Computed values

r2SCAN+rVV10 gives the etch step (*O)2(*S)SiF + H2O(g) → (*O)2SiF(OH) + *SH (H2O breaking the Si-S back bond; S in place of one of the site's O neighbours) on α-cristobalite SiO2(101) with 4.9 single silanols per nm² (1.63 nm² cell) a change in the cell's outward dipole (with the products adsorbed, from the surface before the step) of 0.23 e Å.

r2SCAN+rVV10 gives the reaction Si-H* + SiHCl3 → Si-Cl* + SiH2Cl2 (ligand's swap with surface hydrogen) on Si(100)-2×1 fully terminated by H–Si–Si–H dimers (cell area 1.18 nm²) a change in the cell's outward dipole (at the transition state, from the surface before the step) of -0.28 e Å, a Hirshfeld charge of the reacting H atom (at the transition state) of -0.09 e, a Hirshfeld charge of the reacting Cl atom (at the transition state) of -0.09 e and a change in the cell's outward dipole (after the step, with any gaseous product gone, from the surface before the step) of -0.13 e Å.

r2SCAN+rVV10 gives the etch step (*Ge)2(*GeH)GeH + H2O(g) → (*Ge)2(*GeH)Ge(OH) + H2(g) (H2O replacing H) on H/Ge(100)-(2×1) with H-Ge-Ge-H dimers (cell area 1.28 nm²) a change in the cell's outward dipole (at the transition state, from the surface before the step) of 0.05 e Å, a Hirshfeld charge of the reacting Ge atom (at the transition state) of 0.16 e, a Hirshfeld charge of the reacting O atom (at the transition state) of -0.23 e and a change in the cell's outward dipole (after the step, with any gaseous product gone, from the surface before the step) of -0.02 e Å.

r2SCAN+rVV10 gives the etch step (*N)2(*NH)SnF + H2O(g) → (*N)2SnF(OH)···*NH2 (H2O adding across the Sn-N back bond (to *NH); Sn in place of the reacting Si atom) on β-Si3N4(0001) with 6.0 NH2 and 6.0 NH per nm² (1.50 nm² cell) a change in the cell's outward dipole (with the products adsorbed, from the surface before the step) of -0.01 e Å.